First-principles data

intermetallic Zr8In (No. 139) was studied in r²SCAN, where its Zr 4d projected DOS at the Fermi level (states/eV per Zr atom) equals 0.93, its In 5s projected DOS at the Fermi level (states/eV per In atom) equals 0.077 and its In 5p projected DOS at the Fermi level (states/eV per In atom) equals 0.29.
intermetallic MgPd2In (No. 123) was studied in r²SCAN, where its plasma frequency ωp equals 7.33 eV, its root mean square (RMS) electron velocity on the Fermi surface equals 9.86 ×10⁵ m/s, its interconnect figure of merit ρλ equals 9.25 ×10⁻¹⁶ Ω m², its minimum plasma energy ħω_p equals 7.32 eV, its largest intraband plasma frequency equals 7.34 eV and its ρ0λ along the best axis equals 9.15 ×10⁻¹⁶ Ω m².
Within r²SCAN shifted to the HSE06 gap, intermetallic Nb2FePtSn2 (No. 122) is found to have a calculated absorption edge offset above Eg of 0.71 eV, a direct absorption edge (α = 10 μm⁻¹) of 1.89 eV, an absorption coefficient at 589 nm from direct transitions of 52 per μm and a photovoltaic efficiency limit of a 0.5 μm film from direct optical transitions of 15.7 %.
intermetallic Ca3Ni2In7 (No. 65) was studied in r²SCAN, where its average QTAIM charge of Ca equals 1.37 e, its average QTAIM charge of Ni equals -0.75 e and its average QTAIM charge of In equals -0.37 e.
Within r²SCAN, the chromium aluminum carbide Cr3AlC (No. 221) is found to have an electric field gradient Vzz at Cr of -6.64 ×10²¹ V/m², a chromium electric field gradient (EFG) asymmetry parameter of 0.00, a Cr quadrupolar coupling magnitude of 24.1 MHz, a highest Cr NQR frequency of 12.0 MHz, an electric field gradient Vzz at Al of 0.00 ×10²¹ V/m² and an electric field gradient Vzz at C of 0.00 ×10²¹ V/m².
Within r²SCAN+rVV10, Dy4BIBr4 (No. 12) is found to have a number of 4p electrons per bromine atom in filled states of 5.3 and a Br 4p-band center vs. EF (occupied states) of -5.65 eV.
Within r²SCAN, the cesium strontium lead fluoride Cs3SrPb2F9 (No. 164) is found to have an energy above the ground-state hull of 16 meV per atom, an energy of cohesion of 4.18 eV atom⁻¹, a crystallographic density Dx of 5.33 g/cm3 and a formation energy with SOC of -2.970 eV atom⁻¹.
C14H12CdN4O5S2 (No. 15) was studied in r²SCAN+rVV10, where its number of 4d electrons per cadmium atom in filled states equals 10, its barycentre of the filled part of the Cd 4d band referenced to the valence band edge Ev equals -6.80 eV, its number of 2p electrons per carbon atom in filled states equals 2.5, its barycentre of the filled part of the C 2p band referenced to the valence band edge Ev equals -5.31 eV, its number of 2p electrons per oxygen atom in filled states equals 4.6 and its barycentre of the filled part of the O 2p band referenced to the valence band edge Ev equals -4.76 eV.